First-principles data

Calculations on the gas-phase reaction Ga(Me-amd) → Ga + Me-amd (Me-amd: N,N'-dimethylacetamidinato) with a collision-limit estimate on CCSD(T)//PBE0-D3(BJ) (remark: not checked against measurements; the program warned about an electronic state) yield a log10 of an upper bound on the high-pressure rate constant in s⁻¹ (200 °C) of -24.9, a log10 of an upper bound on the high-pressure rate constant in s⁻¹ (300 °C) of -17.7 and a log10 of an upper bound on the high-pressure rate constant in s⁻¹ (400 °C) of -12.6.

With a collision-limit estimate on CCSD(T)//PBE0-D3(BJ), we obtain for the gas-phase reaction CHF3 → CF3 + H (remark: not checked against measurements) a log10 of an upper bound on the high-pressure rate constant in s⁻¹ (200 °C) of -32.4, a log10 of an upper bound on the high-pressure rate constant in s⁻¹ (300 °C) of -23.8 and a log10 of an upper bound on the high-pressure rate constant in s⁻¹ (400 °C) of -17.7.

Calculations on the gas-phase reaction Ga(tBu)3 → Ga(tBu)2 + tBu with a collision-limit estimate on ωB97M(2)//PBE0-D3(BJ) (remark: not checked against measurements) yield a log10 of an upper bound on the high-pressure rate constant in s⁻¹ (200 °C) of -7.1, a log10 of an upper bound on the high-pressure rate constant in s⁻¹ (300 °C) of -2.2 and a log10 of an upper bound on the high-pressure rate constant in s⁻¹ (400 °C) of 1.3.

With a collision-limit estimate on r2SCAN-D4//PBE0-D3(BJ), we obtain for the gas-phase reaction VCl4 → VCl3 + Cl (remark: not checked against measurements) a log10 of an upper bound on the high-pressure rate constant in s⁻¹ (200 °C) of -19.8, a log10 of an upper bound on the high-pressure rate constant in s⁻¹ (300 °C) of -13.4 and a log10 of an upper bound on the high-pressure rate constant in s⁻¹ (400 °C) of -8.8.